First-principles data

[GGA-PBE] SrCo2Ge2 (space group I4/mmm): magnetic moment = 0.0 μB/atom
[r2SCAN+rVV10] lanthanum orthoborate (LaBO₃) (space group R-3c): magnetic moment = 0.0 μB/atom
[r²SCAN] MgBaGe (space group P4/nmm): magnetic moment = 0.0 μB/atom
[r2SCAN+rVV10] LaB₂N₃ (space group P6₃/mcm): magnetic moment = 0.0 μB/atom
[r2SCAN+rVV10] Pd3ThSe4 (space group P42/mmc): magnetic moment = 0.0 μB/atom
[r2SCAN+rVV10] Hg₂Rh₄Hf₃ (space group I4/mmm): magnetic moment = 0.0 μB/atom
[r²SCAN] pentaniobium trisilicide (Nb₅Si₃) (space group I4/mcm): magnetic moment = 0.0 μB/atom
[GGA-PBE] Pb₄Rh₄Ba₃ (space group I4/mmm): magnetic moment = 0.0 μB/atom
[r²SCAN] VCr2B4 (space group Immm): magnetic moment = 0.0 μB/atom
[r²SCAN] Ir₂LaP (space group P6₂22): magnetic moment = 0.0 μB/atom
[r²SCAN] SnNiLaGe₂ (space group I4mm): magnetic moment = 0.0 μB/atom
[r2SCAN+rVV10] Sn₃SrS₄ (space group P2₁): magnetic moment = 0.0 μB/atom
[r²SCAN] Pd₅Zr₃ (space group P4/nmm): magnetic moment = 0.0 μB/atom
[r2SCAN+rVV10] GdBrCl₂ (space group C2/m): magnetic moment = 0.0 μB/atom
[r2SCAN+rVV10] ceria (cerium(IV) oxide) (space group Fm-3m): magnetic moment = 0.0 μB/atom
[r²SCAN] Rh₃Te₄ (space group C2/m): magnetic moment = 0.0 μB/atom
[r2SCAN+rVV10] Pb₂Pd₂Ge (space group Pnnm): magnetic moment = 0.0 μB/atom
[r2SCANh] ThRuC2 (space group Amm2): magnetic moment = 0.0 μB/atom
[r²SCAN] GaNi₂Li (space group Fm-3m): magnetic moment = 0.1 μB/atom
[r²SCAN] Ca5Pd2Tl (space group I4/mcm): magnetic moment = 0.0 μB/atom
[r²SCAN] NiPu (space group Cmcm): magnetic moment = 2.8 μB/atom
[r²SCAN] IrRu₂P₂ (space group P-3m1): magnetic moment = 0.0 μB/atom
[r²SCAN] Al₄AuRh₅ (space group P4/mmm): magnetic moment = 0.0 μB/atom
[r²SCAN] beta-brass (ZnCu) (space group Pm-3m): magnetic moment = 0.0 μB/atom
[r2SCAN+rVV10] Zn₃K₂O₄ (space group C2/c): magnetic moment = 0.0 μB/atom
[HSE06+D3] Pb₂TlO₂Br (space group P4/nmm): magnetic moment = 0.0 μB/atom
[r²SCAN] NiRhGaGe (space group R3): magnetic moment = 0.0 μB/atom
[r2SCAN+rVV10] Au₂AgCsS₂ (space group C2/m): magnetic moment = 0.0 μB/atom
[vdW-DF3-opt2] Pb₂CdB₂O₆ (space group R-3): magnetic moment = 0.0 μB/atom
[r²SCAN] OsThSi (space group Pnma): magnetic moment = 0.0 μB/atom
[r²SCAN] CdCsP₃O₉ (space group Pnma): magnetic moment = 0.0 μB/atom
[r²SCAN] orthorhombic barium cerium oxide (space group Pnma): magnetic moment = 0.0 μB/atom